Simulation summary

Formula  Space group  System  observed  Functional  Remark  Result
ordered Sn₀.₅Ge₀.₂₅Si₀.₂₅  No. 25  at 2 GPa  -  PET-OMat-S (machine-learned potential)  -  volume per atom 27.8 Å³ per atom
Pd₂Si  No. 129  -  Pd2Si (P-62m): formation enthalpy -240 kJ/mol (298 K)  DFT (LDA)  doubtful: it includes the strain energy of another functional's geometry  formation energy per atom -0.67 eV per atom